GGA-PBEsol predicts that the (101) facet of SrLaAu$_{3}$ (space group Cmcm) has a workfunction of 2.96 eV.